Simulation summary

We ran LAK on r2SCAN geometries on an O atom (bonded to 2 Ga and 1 Zn; 3.94 Å from the defect) at an O vacancy (charge +2; the missing O was bonded to 1 In, 1 Ga and 2 Zn; nearest metals Zn at 2.1 Å, Zn at 2.2 Å, Ga at 2.2 Å, In at 2.3 Å and Ga at 2.9 Å) in a-InGaZnO₄ obtained at a quenching rate of 3 K ps⁻¹ (remark: such values missed their lab check; a learned potential made the glass) and found that its ¹⁷O QCC (C_Q) is -4.33 MHz.

When a pair of neutral H and I atoms in vacuum (most stable electronic state found, E = 0 for the dissociated atoms) is calculated with scalar-relativistic ωB97M-V (remark: not checked against measurements), the pair interaction energy at an interatomic distance of 0.05 Å is 9857.6 eV, the pair interaction energy at an interatomic distance of 0.07 Å is 6150.1 eV, the pair interaction energy at an interatomic distance of 0.1 Å is 3567.4 eV, the pair interaction energy at an interatomic distance of 0.125 Å is 2468.5 eV, the pair interaction energy at an interatomic distance of 0.15 Å is 1804.7 eV and the pair interaction energy at an interatomic distance of 0.2 Å is 1079.5 eV.

When a missing osmium atom in cubic OsSi (osmium monosilicide) (Pm3̄m, No. 221) is calculated with r2SCAN + transition-state theory with r2SCAN vibrations (remark: this method missed its lab check on diffusion in compounds; uses lower magnetic states in which it wasn't relaxed; an unusually small prefactor, for which the harmonic approximation is untested), the log10(D_defect / cm² s⁻¹) at 300 °C is -43.8.

We ran GGA-PBEsol on hexagonal AuLaGe (P6₃mc, No. 186) (r2SCAN-relaxed structure) and found that its a-axis ρ₀λ figure of merit in the constant-mean-free-path approximation is 56.1 ×10⁻¹⁶ Ω m², its (ρ₀λ)_c, constant mean free path is 130 ×10⁻¹⁶ Ω m² and its resistivity-mean free path product ρλ in the constant-λ approximation (from the orientationally averaged conductivity) is 69.2 ×10⁻¹⁶ Ω m².

We ran HSE06-D3(BJ)//r2SCAN+rVV10 on the reaction [CHO2]* + Mo(CO)6 → [CHO2]Mo(CO)5* + CO at a full inhibitor layer of HCOOH (bound by HCOOH + OH* → CHO2* + H2O; 4.1 per nm²), less one molecule per cell, on amorphous SiO2 with 4.1 OH per nm² (1.45 nm² cell) (remark: not checked against measurements; from a constrained structure, not a true saddle; one patch of a glass that a learned potential made; the slab has a lower form) and found that its transition-state energy referenced to the reactants at infinite separation is 0.69 eV and its ΔE‡ (from the adsorbed state) is 1.47 eV.

When a surface Ru atom (bonded to 6 Al and 4 Ru, and to S of the adsorbate; 0.1 Å above the adsorbate-free surface's top heavy atom; one of 2 alike) beside intact adsorbed BuSH on pristine RuAl (110) facet (coverage = 1.00/nm2) is calculated with r2SCAN ΔSCF on r2SCAN+rVV10 geometries (remark: its lab check passed, but had no case like this; its calibration, in a metal, may not carry over; at best metastable, as a reacted form is lower), the Ru 3d5/2 core-level binding energy relative to EF (calibrated against one experimental peak) is 278.90 eV.

When the Σ19 (532)[-111] symmetric tilt grain boundary in fcc Rh is calculated with r²SCAN, the minimum Rh-Rh internuclear distance is 2.48 Å.

We ran ωB97X-D3(BJ) on gaseous CaS⁻ (doublet, anion of: calcium monosulfide) and found that its Hirshfeld atomic charge of Ca is -0.06 e, its Hirshfeld atomic charge of S is -0.94 e, its integrated spin density on the Ca atom (Hirshfeld partitioning) is 0.94 and its integrated spin density on the S atom (Hirshfeld partitioning) is 0.06.

When the fifth intermediate in the aqueous cleavage of the Si-N bond of Si(NH2)3-N(SiH3)2 (a cluster model of silicon nitride) by acid hydrolysis with H3O⁺ (3 further explicit waters, etchant at 1 mol/L, associative path; at this point: adduct) is calculated with ωB97M-V/SMD//B3LYP-D4, the Si-N WBO (bond to leaving group) is 0.40, the IAO atomic charge at the Si centre is 1.72 e and the net atomic charge of the leaving N from IAO population analysis is -1.08 e.

We ran r2SCAN on r2SCAN+rVV10 geometries on a Si atom (bonded to 3 Ru of the surface) of reacted SiH2I2 (split into Si (on Ru), 2 × H (on Ru) and 2 × I (on Ru)) on clean Ru(0001) (coverage = 0.99/nm2) (remark: other products may be lower) and found that its Si Bader charge (ground state) is 0.60 e, its QTAIM charge of Si in the presence of the core hole, including the hole's charge is -0.11 e and its Bader electrons gained by the adsorbate upon core-hole creation (overestimates the charge transfer) is 1.69.

We ran HSE06-D3(BJ)//r2SCAN+rVV10 on the reaction SiH3* → SiH2* + H* (decomposition of an adsorbed fragment; the group's H moves to a surface Si atom that is two bonds from its site) at two neighbouring atoms of a step's edge (Si-SiH3 and bare Si) on otherwise H-covered 4H-SiC(000-1) with bilayer steps (2.62 nm² cell) (remark: r2SCAN+rVV10 missed its lab check on barriers) and found that its activation barrier is 0.50 eV and its Ea,rev is 0.67 eV.

When gaseous WCl5(C2H4) (name: pentachloro(ethylene)tungsten) is calculated with binary-encounter-Bethe (BEB) theory on Hartree-Fock orbitals with an ωB97M-V threshold (remark: not checked against measurements; its ionization threshold is unsure; Hartree-Fock's electronic state may differ from DFT's), the maximum total electron ionization cross section σ_max is 23.7 Å² and the electron energy E_max at peak ionization cross section is 74 eV.